Calculated properties

[PBEsol] tetragonal Ga8N [I4/mmm, #139]: density = 6.400 g/cm³, mean nearest-neighbour distance = 2.311 Å, a-axis lattice constant = 6.559 Å, unit cell dimension c = 6.898 Å, mean nearest-neighbour (NN) separation for gallium = 2.344 Å
[BEEF-vdW] tetragonal Sc2ZrIn [I4/mmm, #139], (100) facet, 6.6 Å film: surface formation energy = 1.40 J m⁻²
[PBEsol] cubic CoNiZn2 [Fm-3m, #225], (110) facet, 6.0 Å film: density of states within about 0.2 eV of the Fermi energy = 1.151 states/eV per atom, electron spin polarization in an energy window around E_F = -60.53 %, maximum local spin moment = 0.850 Bohr magnetons
[HSEsol] Pb3S2I2, (110) film, about 12 Å thick (on the ordered crystal's own axes), with Sn for the outermost Pb: IP = 6.06 eV
[r2SCAN] hexagonal Zr2Ge [P-62m, #189], (10-10) facet, 12.8 Å film: surface formation energy = 1.96 J m⁻²
[MS1] V2Fe3S4 [Cm] (remark: doubtful): density of states within about 0.4 eV of the Fermi energy = 0.446 states/eV per atom, electron spin polarization in an energy window around E_F = -17.04 %, maximum local spin moment = 2.291 Bohr magnetons
[optPBE-vdW] LuSi [P21/m]: cell volume per atom = 20.2 A^3/atom
[HSE06] YInO3 [Pnma], Ga substituting for In, 12.5% Ga: a-axis lattice constant = 5.756 Å, lattice constant b = 8.072 Å, unit cell dimension c = 5.441 Å, average of the 6 shortest interatomic distances from the doping site = 2.034 Å, atomic volume change ΔΩ/Ω_0 = -1.857 %
[HSE06] Sr3Fe3Si2SbO14 [P321], Mn substituting for Fe, 1 in 6 (remark: not the ground state): substitution energy = -0.01 eV
[r²SCAN+SOC] tetragonal HfTi2NbN4 [P4mm, #99], arsenic incorporated on the nitrogen sublattice (next to 1 Hf, 4 Nb and 1 Ti), 1 in 16 (remark: doubtful: it includes the strain energy of another functional's geometry): substitution energy = 4.07 eV
[r2SCAN] tetragonal Cs2TeCl4Br2 [I4/mmm, #139]: m_e* = 0.59 m_e
[HSE06] orthorhombic Be4SO3 [Imma, #74]: mean interatomic distance between sulfur and its 4 nearest neighbouring atoms = 1.986 Å
[r²SCAN+SOC] orthorhombic TaRh2 [Pnma, #62], (001) facet, 4.1 Å film: work function = 4.24 eV
[LC-ωPBE] rhombohedral Mg8N4H3F [R-3m, #166]: median optical transition energy E_med = 12.85 eV
[HSE06] monoclinic Pb2CdSeTe2 [C2/m, #12], (100) facet, 13.0 Å film: IP = 4.96 eV
[r²SCAN+rVV10+SOC] CuInSn [R-3m], neutral H interstitial, 24-atom cell: density of states within about 0.4 eV of the Fermi energy = 0.323 states/eV per atom
[r2SCAN] rhombohedral Na4LiI5 [R-3m, #166], neutral iodine vacancy (site 3 of 3), 30-atom cell, from the pure elements: formation energy = 4.01 eV
[rVV10] rock-salt hafnium carbide [Fm-3m, #225]: density of states within about 0.4 eV of the Fermi energy = 0.139 states/eV per atom
[BEEF-vdW] rhombohedral K4ZnSb2 [R-3m, #166], (10-10) facet, 8.6 Å film: calculated E_g (direct) = 0.198 eV
[HSE12] monoclinic Ta2Se3 [P2_1/m, #11], (010) facet, 5.0 Å film (remark: doubtful: it includes the strain energy of another functional's geometry): surface formation energy = 0.66 J m⁻²
[HSE06] orthorhombic La2Rh3Co2B4 [Fmmm, #69]: density of states within about 0.4 eV of the Fermi energy = 0.243 states/eV per atom
[HISS] orthorhombic Hf3Co6B3Si2Ge [Fmm2, #42]: density of states within about 0.4 eV of the Fermi energy = 0.223 states/eV per atom, enthalpy of mixing ΔH_mix from the I4mm end members HfCo2BSi and HfCo2BGe = 2.911 meV/atom
[HSE06] trigonal Pt2NiCuAl6 [P3m1, #156], neutral aluminum vacancy (next to 3 Cu and 3 Pt), 30-atom cell, from the pure elements (remark: doubtful: it includes the strain energy of another functional's geometry): formation energy = 1.83 eV
[PBEsol] cubic MoMnFeGa [F-43m, #216], germanium incorporated on the gallium sublattice, 1 in 8: substitution energy = 0.08 eV
[PBEsol] rhombohedral Y8Ge3PS4 [R-3m, #166], neutral sulfur antisite on the germanium site, 32-atom cell: density of states within about 0.4 eV of the Fermi energy = 0.274 states/eV per atom
[HSE06+D3(BJ)] trigonal Zr2Sn2PtS10 [P3m1, #156]: calculated maximum gap around the Fermi energy = 1.307 eV, calculated ε(lowest unoccupied) − ε(highest occupied) = 1.307 eV
[PBEsol] tetragonal Mg2ZrRh [I4/mmm, #139], (100) facet, 4.3 Å film: work function = 3.70 eV
[MVS] Pt3Al [Pm-3m], Au substituting for Pt, 1 in 24: density of states within about 0.4 eV of the Fermi energy = 0.574 states/eV per atom
[r2SCAN] tetragonal Y2Au2Bi [P4/mbm, #127]: cell volume per atom = 24.5 A^3/atom
[BEEF-vdW] orthorhombic Ti5C2N3 [Immm, #71]: formation enthalpy = -1.37 eV atom⁻¹
[r²SCAN+D3(BJ)] monoclinic V2CdBr6 [C2/m, #12], two-dimensional (2D) nanosheet, 1 layer (remark: not the ground state): calculated energy band gap = 2.19 eV
[LDA] cubic ZrCu2Zn [Fm-3m, #225], (110) facet, 10.8 Å film: work function = 4.23 eV